DFT results

PBEsol run on (11-20) FeMgB4 surface (#191), film thickness 9.0 Å (remark: doubtful: it includes the strain energy of another functional's geometry) finished: specific surface energy = 1.98 J/m2
PET-OMat-S (machine-learned potential) run on (0 0 1) ramsdellite MnO2 surface, film thickness 9.3 Å (remark: not the ground state) finished: specific surface energy = 0.66 J/m2